First-principles data

When Sn (body-centred tetragonal, I41/amd) is measured, the Young's modulus is 55 GPa. When Sn (β (tetragonal), I41/amd) is measured, the shear modulus is 20.6 GPa.
Q: What does PBE give for Sn [P63/mmc]?
A: The DOS within ~0.2 eV of EF is 0.043 states/eV per atom, the Hill-averaged shear modulus GH is 21.33 GPa, the VRH-averaged elastic modulus E is 53.05 GPa, the second-order elastic constant C11 is 65.14 GPa, the second-order elastic constant C12 is 22.22 GPa and the second-order elastic constant C13 is 15.75 GPa.

Q: What does PBE give for NiSi [F-43m]?
A: The DOS within ~0.2 eV of EF is 0.491 states/eV per atom, the mean Fermi velocity ⟨vF⟩ is 8.354 10⁵ m/s and the ΔE relative to Pmmn is 691.9 meV atom⁻¹.

Q: What does PW91 give for AlZn2Pt3 [P4/mmm] (remark: doubtful: the k-mesh, or the interpolation on it, may be too coarse)?
A: The DOS within ~0.2 eV of EF is 0.235 states/eV per atom.

Q: What does r²SCAN give for PdPtIr2Si4 [Pm] (with the lattice vectors of Ir2PtCoSi4)?
A: The DOS within ~0.2 eV of EF is 0.203 states/eV per atom.

Task: estimate the PBEsol result for Nb2Ti2ZrN5 [R3m] ([0001], [1-100] shear strain component = +3%).
Answer: DOS within ~0.2 eV of EF 0.392 states/eV per atom

Q: What does PBE give for W2Mo [Fmmm]?
A: The DOS within ~0.2 eV of EF is 0.520 states/eV per atom and the mean Fermi velocity ⟨vF⟩ is 7.202 10⁵ m/s.

Q: What does r²SCAN give for NbTaAsP [Imm2] (+1% biaxial strain in (100), no Poisson relaxation) (remark: doubtful: the k-mesh, or the interpolation on it, may be too coarse)?
A: The DOS within ~0.2 eV of EF is 0.139 states/eV per atom.

Task: estimate the LDA result for FeCoB2 [P21/m] (+3% uniaxial strain along [100], other dimensions held).
Answer: DOS within ~0.2 eV of EF 0.641 states/eV per atom, DOS spin polarization near EF -66.64 % and largest single-site spin moment (m_max) 1.284 μ_B

Task: estimate the r²SCAN result for V4CN3 [Pm-3m] (uniaxial strain ε = -3.6% along [001]).
Answer: DOS within ~0.2 eV of EF 0.718 states/eV per atom and uniaxial stress σ (positive in tension) -27.30 GPa

Task: estimate the PBEsol result for NiCo2Cu [Pmm2] ([100], [001] shear strain component = +1.12%).
Answer: DOS within ~0.2 eV of EF 1.093 states/eV per atom, mean Fermi velocity ⟨vF⟩ 2.524 10⁵ m/s, DOS spin polarization near EF -71.00 % and largest single-site spin moment (m_max) 1.675 μ_B

Task: estimate the LDA (VWN) result for MnV2Si [Fm-3m].
Answer: DOS within ~0.2 eV of EF 1.379 states/eV per atom, mean Fermi velocity ⟨vF⟩ 2.310 10⁵ m/s, DOS spin polarization near EF 32.88 % and largest single-site spin moment (m_max) 0.543 μ_B

Task: estimate the PBEsol result for CuIr2 [I4/mcm].
Answer: DOS within ~0.2 eV of EF 1.406 states/eV per atom